Computed values

compound & symmetry & system & theory & remark & result \\
\hline
oxygen diffusion from below toward the Cu(111) surface & - & the most weakly bound atom of an adsorbed layer of 5.9 O atoms/nm² (3 per cell), with the others left on the surface, from its most stable site up to 2.15 Å deep to that on the surface & rev-vdW-DF2 + harmonic transition-state theory & not checked against measurements; a host atom moved far off its site; rough, as the saddle is mainly a motion of other atoms; the saddle leads to a state with another adatom moved & log₁₀ rate constant (s⁻¹) at 200 °C 9.7; log₁₀ rate constant (s⁻¹) at 300 °C 10.2; log₁₀ rate constant (s⁻¹) at 400 °C 10.6 \\
zinc-blende CdTe & F-43m & Sb on Te's site & DFT-HSE06 & a further charge may be stable; not checked against measurements & most positive thermodynamically stable charge state 0.00 e; lowest stable defect charge state -1 e \\
Si$_{2}$H$_{6}$* + I* → SiH$_{3}$SiH$_{2}$* + HI* on the Si-terminated TiSi(210) surface (b < c < a) & - & - & optB88-vdW//rev-vdW-DF2 & the same calculation in rev-vdW-DF2 missed its lab check; an adsorbate has partly split; only an estimate, as no saddle converged & activation barrier from reactants adsorbed at infinite separation 1.46 eV \\
α-AlF$_{3}$(01$\bar{1}$2) at the hexacoordinated surface site & - & ligand transfer F* + B(CH3)3 → CH3* + BF(CH3)2, which hands CH3 to a top Al atom (originally bonded to 6 F), 1.92 nm² cell & HSE06-D3(BJ)//r2SCAN+rVV10 & not checked against measurements & energy of the lowest-energy bound state located relative to the separated reactants -0.84 eV; reaction energy from the most strongly bound state found to the separated products 1.29 eV \\
tetragonal WSi$_{2}$ (tungsten disilicide) & I4/mmm, #139 & vacancy-mediated Ca diffusion, on Si's site, paired with a vacancy of Si, rich limits set by the pure elements or spontaneous vacancies, ignoring other compounds & RPBE on r2SCAN geometries & the same calculation in r2SCAN missed its lab check; may not be converged with the cell's size; diffusion in real samples may be far faster & activation energy of diffusion with equilibrium vacancies, W-rich 1.87 eV; activation energy of diffusion with equilibrium vacancies, Si-rich 2.33 eV \\
the reaction Rh(CH2CHCH2)(CH2CHCH)* → Rh(CH2CHCH2)* + CH2CHCH* on Rh(100) & - & - & rev-vdW-DF2 & this method puts whole depositions too far uphill & ΔE$_{r}$ (each adsorbed species calculated separately) 0.01 eV \\
gas-phase reaction SiCl(CH3)3 + SiH(OSiH3)3 → SiH(CH3)3 + SiCl(OSiH3)3 & - & second reactant: a molecular model of a hydride; surface modeled: silica & ωB97M-V//ωB97X-D3(BJ) & not checked against measurements & Gibbs free energy change for the reaction at 100 °C and 1 bar 7.0 kJ/mol; Gibbs free energy change for the reaction at 200 °C and 1 bar 6.8 kJ/mol; Gibbs free energy change for the reaction at 300 °C and 1 bar 6.6 kJ/mol; Gibbs free energy change for the reaction at 400 °C and 1 bar 6.6 kJ/mol \\
orthorhombic Si$_{2}$CN$_{4}$ (silicon carbodiimide nitride) & Aea2, #41 & point defect Bi$_{\mathrm{Si}}$ & DFT-r2SCAN & - & unpaired-electron count n$_{unp}$ at a net charge of +1 0.0; unpaired-electron count n$_{unp}$ at a net charge of 0 1; unpaired-electron count n$_{unp}$ at a net charge of -1 0.0; unpaired-electron count n$_{unp}$ at a net charge of -2 1; unpaired-electron count n$_{unp}$ at a net charge of -3 0.0; Bi site-projected magnetic moment inside the PAW augmentation sphere, defect charge -2 0.51 Bohr magnetons \\